LDA run on orthorhombic antipolar ZrO2 (space group No. 61, Pbca) containing tellurium on 3.12% of its cation sites, 0 GPa, Zr31TeO64 quasirandom supercell, single configuration (remark: not checked against measurements) finished: energy relative to the polar o-phase (Pca2_1) = -10.3 meV per formula unit
PBEsol run on antipolar orthorhombic (Pbca) HfO2 with Y on 6.25% of the cation sites, Si on 3.12% of the cation sites and compensating vacancies on 1.56% of the O sites, stress-free, one quasi-random Hf29Y2SiO63 cell (remark: not checked against measurements) finished: energy relative to the polar o-phase (Pca2_1) = -9.7 meV per formula unit
r2SCAN+rVV10 run on Ga-doped antipolar orthorhombic Pbca Hf0.5Zr0.5O2 with 18.8% Ga on the cation sites and 4.69% charge-compensating O vacancies on the O sites, 0 GPa, Hf13Zr13Ga6O61 quasirandom supercell, single configuration (remark: not checked against measurements) finished: energy relative to the polar o-phase (Pca2_1) = -10.3 meV per formula unit
r2SCAN run on (Gd, Nb):Hf0.5Zr0.5O2, antipolar orthorhombic Pbca, Gd/(all cations) = 12.5%, Nb/(all cations) = 12.5%, 0 GPa, Hf12Zr12Gd4Nb4O64 quasirandom supercell, single configuration (remark: not checked against measurements) finished: energy relative to the polar o-phase (Pca2_1) = -6.3 meV per formula unit
LDA run on (Gd, Ta):ZrO2, antipolar orthorhombic Pbca, Gd/(all cations) = 6.25%, Ta/(all cations) = 6.25%, 0 GPa, Zr28Gd2Ta2O64 quasirandom supercell, single configuration (remark: not checked against measurements) finished: energy relative to the polar o-phase (Pca2_1) = -13.9 meV per formula unit
r2SCAN+rVV10 run on tetragonal (P42/nmc) HfO2:Sc with Sc at a cation-site fraction of 6.25% and compensating V_O at an O-site fraction of 1.56%, 0 GPa, Hf30Sc2O63 quasirandom supercell, single configuration (remark: this method missed its lab check) finished: energy relative to the polar o-phase (Pca2_1) = 56.8 meV per formula unit
HSE06 on r2SCAN+rVV10 geometries run on non-polar orthorhombic (Pbcn) HfO2 with La on 6.25% of the cation sites, Al on 6.25% of the cation sites and compensating vacancies on 3.12% of the O sites, stress-free, one quasi-random Hf28La2Al2O62 cell (remark: not checked against measurements; the polar phase is strongly distorted) finished: energy relative to the polar o-phase (Pca2_1) = -0.8 meV per formula unit
LDA run on tetragonal (P42/nmc) ZrO2 with Ga on 3.12% of the cation sites, Sc on 3.12% of the cation sites and compensating vacancies on 1.56% of the O sites, stress-free, one quasi-random Zr30GaScO63 cell (remark: the same calculation in r2SCAN+rVV10 missed its lab check) finished: energy relative to the polar o-phase (Pca2_1) = -15.4 meV per formula unit
PBEsol run on antipolar orthorhombic (Pbca) Hf0.5Zr0.5O2 with Al on 12.5% of the cation sites, Ti on 6.25% of the cation sites and compensating vacancies on 3.12% of the O sites, stress-free, one quasi-random Hf13Zr13Al4Ti2O62 cell (remark: not checked against measurements; a more distorted form of the stress-free polar phase is lower) finished: energy relative to the polar o-phase (Pca2_1) = 9.7 meV per formula unit
PBEsol run on antipolar o-HfO2 (Pbca) doped with 12.5 cat.% Al and with F on 6.25% of the anion sites, 0 GPa, Hf28Al4O60F4 quasirandom supercell, single configuration (remark: not checked against measurements; a more distorted form of the stress-free polar phase is lower) finished: energy relative to the polar o-phase (Pca2_1) = -2.0 meV per formula unit
LDA run on tetragonal (P42/nmc) HfO2:Lu with Lu at a cation-site fraction of 6.25% and compensating V_O at an O-site fraction of 1.56%, 0 GPa, Hf30Lu2O63 quasirandom supercell, single configuration (remark: the same calculation in r2SCAN+rVV10 missed its lab check) finished: energy relative to the polar o-phase (Pca2_1) = 31.9 meV per formula unit
PBEsol run on B-doped antipolar orthorhombic Pbca HfO2 with 12.5% B on the cation sites and 3.12% charge-compensating O vacancies on the O sites, 0 GPa, Hf28B4O62 quasirandom supercell, single configuration (remark: not checked against measurements) finished: energy relative to the polar o-phase (Pca2_1) = -8.3 meV per formula unit
LDA run on monoclinic (P21/c) Hf0.5Zr0.5O2 with Sc on 3.12% of the cation sites and Ta on 3.12% of the cation sites, stress-free, one quasi-random Hf15Zr15ScTaO64 cell (remark: not checked against measurements) finished: energy relative to the polar o-phase (Pca2_1) = -44.9 meV per formula unit
r2SCAN+rVV10 run on O-deficient Y-doped monoclinic HfO2 (P21/c), 6.25% of cations replaced by Y, 1.56% of O sites vacant to balance the dopant and 3.12% more vacant and uncompensated, 0 GPa, Hf30Y2O61 quasirandom supercell, single configuration (remark: not checked against measurements; an electronic state is unsure) finished: energy relative to the polar o-phase (Pca2_1) = -22.6 meV per formula unit
r2SCAN+rVV10 run on O-deficient, In-doped monoclinic HfO2 (P21/c), 6.25% of cation sites holding In and 1.56% of O sites empty for charge neutrality, 0 GPa, Hf30In2O63 quasirandom supercell, single configuration (remark: not checked against measurements) finished: energy relative to the polar o-phase (Pca2_1) = -42.6 meV per formula unit
r2SCAN+rVV10 run on tetragonal (P42/nmc) ZrO2 with La on 12.5% of the cation sites and compensating vacancies on 3.12% of the O sites, with the dopants clustered on neighbouring sites, relaxed lattice, Zr28La4O62 simulation cell (remark: this method missed its lab check; the polar phase is strongly distorted; the tetragonal cell is distorted, and is tetragonal only on average) finished: energy relative to the polar o-phase (Pca2_1) = -33.1 meV per formula unit
r2SCAN run on antipolar orthorhombic (Pbca) HfO2 with Al on 3.12% of the cation sites, Sc on 3.12% of the cation sites and compensating vacancies on 1.56% of the O sites, stress-free, one quasi-random Hf30AlScO63 cell (remark: not checked against measurements) finished: energy relative to the polar o-phase (Pca2_1) = -11.1 meV per formula unit
LDA run on tetragonal (P42/nmc) Hf0.5Zr0.5O2 with Te on 12.5% of the cation sites, stress-free, one quasi-random Hf14Zr14Te4O64 cell (remark: the same calculation in r2SCAN+rVV10 missed its lab check; the tetragonal cell is distorted, and is tetragonal only on average) finished: energy relative to the polar o-phase (Pca2_1) = 52.2 meV per formula unit
HSE06 on r2SCAN+rVV10 geometries run on tetragonal (P42/nmc) ZrO2 with Sc on 12.5% of the cation sites and compensating vacancies on 3.12% of the O sites, stress-free, one quasi-random Zr28Sc4O62 cell (remark: the same calculation in r2SCAN+rVV10 missed its lab check; the polar phase is strongly distorted) finished: energy relative to the polar o-phase (Pca2_1) = -5.2 meV per formula unit
r2SCAN run on tetragonal (P42/nmc) ZrO2 with Y on 12.5% of the cation sites, Si on 6.25% of the cation sites and compensating vacancies on 3.12% of the O sites, stress-free, one quasi-random Zr26Y4Si2O62 cell (remark: the same calculation in r2SCAN+rVV10 missed its lab check; the tetragonal cell has distorted in this method) finished: energy relative to the polar o-phase (Pca2_1) = -74.0 meV per formula unit
HSE06 on r2SCAN+rVV10 geometries run on antipolar orthorhombic (Pbca) HfO2 with Zr on 75% of the cation sites, with the dopants filling adjacent cation planes in turn, normal to the polar phase's c axis, relaxed lattice, Zr24Hf8O64 simulation cell (remark: not checked against measurements) finished: energy relative to the polar o-phase (Pca2_1) = -8.9 meV per formula unit
LDA run on HfO2 in the tetragonal P42/nmc phase with 3.12% anion-site N substitution and compensating vacancies on 1.56% of the O sites, relaxed lattice, Hf32O61N2 simulation cell (remark: the same calculation in r2SCAN+rVV10 missed its lab check; the tetragonal cell is distorted, and is tetragonal only on average) finished: energy relative to the polar o-phase (Pca2_1) = 48.4 meV per formula unit
r2SCAN+rVV10 run on monoclinic (P21/c) Hf0.5Zr0.5O2 where La and Ga occupy 3.12% and 3.12% of the cation sites and compensating vacancies occupy 1.56% of the O sites, 0 GPa, Hf15Zr15LaGaO63 quasirandom supercell, single configuration (remark: not checked against measurements) finished: energy relative to the polar o-phase (Pca2_1) = -19.0 meV per formula unit
PBEsol run on Nd-doped Pbcn HfO2 (6.25 cat.% Nd) with compensating O vacancies on 1.56% of O sites, 0 GPa, Hf30Nd2O63 quasirandom supercell, single configuration (remark: not checked against measurements) finished: energy relative to the polar o-phase (Pca2_1) = 78.2 meV per formula unit